{"formula": "Si–O bond cleavage in Si(OH)2F-OSiH3 (a cluster model of SiO2) by H2SO4 in aqueous solution", "case": "associative mechanism, 3 additional explicit waters, preformed etchant complex at 1 mol/L", "xc": "B3LYP-D4/C-PCM", "remark": "this method missed its lab check", "free-energy increase ΔG at 25 °C between the two states identified by ωB97M-V as setting the barrier [kJ/mol]": 64.0}
{"formula": "aqueous-phase Si–O bond rupture by OH⁻ in a strained SiO2 model (SiF2-O unit of the SiF2O(SiH2O) ring)", "case": "3 additional explicit H₂O, etchant at 1 mol L⁻¹, associative reaction path", "xc": "B3LYP-D4/C-PCM", "remark": "this method missed its lab check; rough, as its top isn't a saddle", "free-energy increase ΔG at 25 °C between the two states identified by ωB97M-V as setting the barrier [kJ/mol]": 32.6}
{"formula": "aqueous cleavage of the Si-N bond of Si(OPO(OH)2)(OH)2-NHSiH3 (a cluster model of nitride in phosphoric acid) by water (helped by H3PO4)", "case": "3 additional explicit H₂O, etchant at 1 mol L⁻¹, associative reaction path", "xc": "B3LYP-D4/C-PCM", "remark": "this method missed its lab check; ωB97M-V's Si-N barriers are far below those from measured etch rates", "free-energy increase ΔG at 25 °C between the two states identified by ωB97M-V as setting the barrier [kJ/mol]": -1.5}
{"formula": "the aqueous cleavage of the Si-O bond of C6H18O3Si3 (SMILES C[Si]1(C)O[Si](C)(C)[O:2][Si:1](C)(C)O1, between its mapped atoms) by OH⁻", "case": "3 further explicit waters, etchant at 1 mol/L, associative path", "xc": "B3LYP-D4/C-PCM", "remark": "this method missed its lab check", "free-energy increase ΔG at 25 °C between the two states identified by ωB97M-V as setting the barrier [kJ/mol]": 75.2}
{"formula": "Si(OH)F2–OSi(OH)3 + H2O (aqueous Si–O cleavage, SiO2 cluster model)", "case": "associative route in pure H₂O, 3 explicit waters in addition to the reactants", "xc": "B3LYP-D4/C-PCM", "remark": "this method missed its lab check", "free-energy increase ΔG at 25 °C between the two states identified by ωB97M-V as setting the barrier [kJ/mol]": 51.6}
{"formula": "aqueous Si(OSiH3)2(GeH3)-GeH3 + HO2⁻ reaction (oxidation at the Si–Ge bond, cluster model of SiGe under native oxide)", "case": "stepwise oxidation mechanism, 3 additional explicit waters, etchant concentration 1 mol/L", "xc": "B3LYP-D4/C-PCM", "remark": "this method missed its lab check; rough, as its top isn't a saddle; ωB97M-V's barriers for Ge and SiGe are far above those from measured etch rates", "free-energy increase ΔG at 25 °C between the two states identified by ωB97M-V as setting the barrier [kJ/mol]": 33.1}
{"formula": "OH⁻ attack on a Si(OH)2F-OSiH3 cluster representing SiO2 with Si–O bond rupture in aqueous medium", "case": "1 further explicit water, etchant at 1 mol/L, associative path", "xc": "B3LYP-D4/C-PCM", "remark": "this method missed its lab check; with so few waters the separated reactants lie too high, so the etchant seems too reactive", "free-energy increase ΔG at 25 °C between the two states identified by ωB97M-V as setting the barrier [kJ/mol]": 61.4}
{"formula": "aqueous etch step in which water breaks the Ge-H bond of SiGe (modeled as the cluster GeH(SiH3)F-H)", "case": "associative route in pure H₂O, 3 explicit waters in addition to the reactants", "xc": "B3LYP-D4/C-PCM", "remark": "this method missed its lab check; ωB97M-V's barriers for Ge and SiGe are far above those from measured etch rates", "free-energy increase ΔG at 25 °C between the two states identified by ωB97M-V as setting the barrier [kJ/mol]": 136.8}
{"formula": "aqueous cleavage of the Si-O bond of Si(OH)3-OSiH3 (a cluster model of SiO2) by water (helped by NH4⁺)", "case": "3 additional explicit H₂O, etchant at 1 mol L⁻¹, associative reaction path", "xc": "B3LYP-D4/C-PCM", "remark": "this method missed its lab check", "free-energy increase ΔG at 25 °C between the two states identified by ωB97M-V as setting the barrier [kJ/mol]": 90.8}
{"formula": "the aqueous oxidation of the Si-Si bond of Si(SiH3)F2-SiH3 (a cluster model of silicon) by ClO⁻", "case": "3 further explicit waters, etchant at 1 mol/L, multistep oxidation", "xc": "B3LYP-D4/C-PCM", "remark": "this method missed its lab check; rough, as its top isn't a saddle", "free-energy increase ΔG at 25 °C between the two states identified by ωB97M-V as setting the barrier [kJ/mol]": 33.1}
{"formula": "the aqueous cleavage of the Si-O bond of Si(OH)3-OSi(OH)3 (a cluster model of SiO2) by HF2⁻", "case": "4 further explicit waters, etchant at 1 mol/L, associative path", "xc": "B3LYP-D4/C-PCM", "remark": "this method missed its lab check", "free-energy increase ΔG at 25 °C between the two states identified by ωB97M-V as setting the barrier [kJ/mol]": 51.2}
{"formula": "H3O⁺-assisted hydrolysis of SiF3–CH3 (a cluster mimicking low-k organosilica) at the Si–C bond in water", "case": "no further explicit waters, etchant at 1 mol/L, direct path with no adduct", "xc": "B3LYP-D4/C-PCM", "remark": "this method missed its lab check; with so few waters the separated reactants lie too high, so the etchant seems too reactive", "free-energy increase ΔG at 25 °C between the two states identified by ωB97M-V as setting the barrier [kJ/mol]": 200.8}
{"formula": "the aqueous oxidation of the Si-Ge bond of Si(GeH3)(OH)2-GeH3 (a cluster model of SiGe) by H2O2", "case": "3 further explicit waters, etchant at 1 mol/L, multistep oxidation", "xc": "B3LYP-D4/C-PCM", "remark": "this method missed its lab check; ωB97M-V's barriers for Ge and SiGe are far above those from measured etch rates", "free-energy increase ΔG at 25 °C between the two states identified by ωB97M-V as setting the barrier [kJ/mol]": 84.0}
{"formula": "aqueous-phase reaction of OH⁻ with Ge(OH)3-GeH3 (Ge cluster model) that breaks the Ge-Ge bond", "case": "3 additional explicit H₂O, etchant at 1 mol L⁻¹, associative reaction path", "xc": "B3LYP-D4/C-PCM", "remark": "this method missed its lab check; ωB97M-V's barriers for Ge and SiGe are far above those from measured etch rates", "free-energy increase ΔG at 25 °C between the two states identified by ωB97M-V as setting the barrier [kJ/mol]": 87.7}
{"formula": "the aqueous cleavage of the Al-O bond of AlF2(H2O)-OAl(OH)2(H2O) (a cluster model of Al2O3) by OH⁻", "case": "3 further explicit waters, etchant at 1 mol/L, hydrolysis", "xc": "B3LYP-D4/C-PCM", "remark": "this method missed its lab check; the metal has fewer neighbors than in many solids, so may react far more easily than its film; the metal may hold too few waters; ωB97M-V's barriers on metals are below measured ones; forms with a further bridge, which can be much lower, were left out", "free-energy increase ΔG at 25 °C between the two states identified by ωB97M-V as setting the barrier [kJ/mol]": 26.1}
{"formula": "OH⁻ attack on a Si(NH2)3-NHBH2 cluster representing SiBN with Si–N bond rupture in aqueous medium", "case": "3 additional explicit H₂O, etchant at 1 mol L⁻¹, associative reaction path", "xc": "B3LYP-D4/C-PCM", "remark": "this method missed its lab check; ωB97M-V's Si-N barriers are far below those from measured etch rates", "free-energy increase ΔG at 25 °C between the two states identified by ωB97M-V as setting the barrier [kJ/mol]": 77.1}